| Formula | Symmetry | System | Functional | Result |
|---|---|---|---|---|
| Zn2AuAgZr2 | P-6m2, no. 187 | under 2.5 GPa pressure | DFT (r2SCAN) | relative volume change -1.968 % |
| MgAgPdAu | Pmmm | - | DFT (r2SCAN) | electron-phonon resistivity at 300 K 4.0 μΩ·cm |